Calculated properties

When Be migration by the interstitial mechanism in In2O3 (bixbyite, charge +2) is calculated with RPA+ on HSE06's orbitals (remark: this method missed its lab check), the migration barrier (in all three dimensions) is 1.72 eV.
When the interchange of one Mg atom and one Rh atom in Mg8Rh4B (Fd-3m) (charge: 0) is calculated with r²SCAN, the energy to exchange two nearby atoms is 2.19 eV.
We ran r²SCAN on a disordered solid solution of Gd0.75Y0.25VO4 (I41/amd) and found that its mean sizes of spin moments in atomic spheres (Gd) is 6.88 μB.
We ran r²SCAN on the interchange of one Al atom and one La atom in D019 La3Al (charge: 0) and found that its energy to exchange two nearby atoms is 1.14 eV.
When Te on I's site in α-BeI2 (Ibam) is calculated with HSE, the transition level above valence band (+1/0) is 0.86 eV, the transition level below conduction band (+1/0) is 3.91 eV, the transition level above valence band (0/-1) is 2.15 eV and the transition level below conduction band (0/-1) is 2.63 eV.
When an O-site vacancy (VO) in MgAl2O4 spinel is calculated with DD-RSH-CAM (remark: further charges may be stable), the emission width at 300 K (hole capture at charge +1) is 0.86 eV.
When a F-for-Se substitution (FSe) in MgCdTeSe (R3m) (in the growth that favours it most) is calculated with r²SCAN+rVV10 with HSE06 band edges, the formation energy with Fermi level in mid gap is 1.80 eV.
When the La8SnBi5 (0 0 1) surface (I-4) (Sn termination above 2 La) is calculated with r²SCAN+rVV10, the work function is 3.39 eV.
We ran r²SCAN with HSE06 band edges on an interstitial H atom (H_i) in SrSi7N10 (Pc) and found that its transition level above valence band (+1/-1) is 3.10 eV and its transition level below conduction band (+1/-1) is 2.22 eV.
We ran HSE on the BaCa2Ge3O9 (0 1 0) surface (P-1) (O termination above O, Ba, Ge and O, from the bulk band edges) and found that its ionization potential is 7.59 eV.
When a K-site vacancy (VK) in K2Na4Be2O5 (P42/mnm) (in the growth that favours it most) is calculated with r²SCAN with HSE06 band edges (remark: further charges may be stable), the formation energy with Fermi level at valence band top (charge 0) is 0.87 eV and the formation energy with Fermi level at valence band top (charge -1) is 2.27 eV.
We ran r²SCAN with HSE06 band edges on F on O's site in baddeleyite-type TiO2 (P21/c) (site 4e at 0.44 0.18 0.65) (remark: further charges may be stable) and found that its unpaired electrons (charge +1) is 0.00 and its unpaired electrons (charge 0) is 1.
We ran r²SCAN on the (021) surface of MgSO4 (Pnma) (ending in 0.5 O (out of MgSO2) over half a plane of O, half a plane of O, MgSO1.5 (out of MgSO2) and O) and found that its filled surface states above valence top is 0.33 eV, its empty surface states below conduction bottom is 0.31 eV and its tensile surface stress averaged over directions is 1.5 N/m.
When ZnInSbF6 (P3) is calculated with r²SCAN+rVV10, the calculated least direct gap with spin-orbit coupling is 2.93 eV.
We ran r²SCAN with HSE06 band edges on an interstitial Cu atom (Cu_i) in beta-SrCN2 (remark: further charges may be stable) and found that its emission width at 300 K (hole capture at charge -1) is 0.65 eV.
When a neutral Si-site vacancy (VSi) in Ir3Si (I4/mcm) (Si-rich) is calculated with r²SCAN, the unrelaxed formation energy is 4.27 eV and the change of net moment is 0.0 μB.
When H migration by the interstitial mechanism in BAs (zinc-blende, charge -1) is calculated with HSE (remark: this method missed its lab check), the migration barrier (in all three dimensions) is 1.09 eV.
When the Y-Sc pair (YAl–ScAl) in wurtzite AlN is calculated with r²SCAN, the binding energy (positive if they attract) (Sc_Al(0) + Y_Al(+1) → Sc_Al–Y_Al(+1)) is -0.04 eV and the binding energy (positive if they attract) (Sc_Al(0) + Y_Al(0) → Sc_Al–Y_Al(0)) is -0.02 eV.
When PtBr2 (P21/c) is calculated with r²SCAN+rVV10, the exfoliation energy is 22.2 meV/Å², the exfoliation energy is 101 meV/atom and the layer ionisation energy is 6.19 eV.
When a Sb antisite on the Se site (SbSe) in orthorhombic Sb2Se3 (site 4c at 0.11 0.25 0.96, in the growth that favours it most) is calculated with r²SCAN+rVV10 with HSE06 band edges (remark: The perfect crystal gains by a distortion that a defect or a carrier set off in another calculation, so it is probably unstable at 0 K, and these numbers are for the undistorted form), the formation energy with Fermi level in mid gap is 1.26 eV.
We ran r²SCAN+rVV10 on the PtP2O6F2 (01-13) surface (P-3) (F termination above a half-occupied layer of O, P, O, O, F, Pt and O) and found that its surface energy is 0.36 J/m².
When a neutral O-site vacancy (VO) in LaBiO4 (P21/c) (site 4e at 0.43 0.1 0.81, O-rich) is calculated with r²SCAN, the defect formation energy is 1.40 eV.
When the (001) surface of CaCuSn3 (Cmmm) (ending in CuSn2 over CaSn) is calculated with r²SCAN, the work function is 4.66 eV.
When a disordered solid solution of ZnGe0.125Si0.875P2 (I-42d) is calculated with r²SCAN, the volume is 19.0 Å³ per atom.